Compound	Space group	Functional	Remark	Energy of mixing from NbWTi2O8 and NbWHf2O8 in the Pm structure [meV/atom]
monoclinic NbWHfTiO₈	Pm	r2SCAN+rVV10	doubtful: it includes the strain energy of another functional's geometry	7.557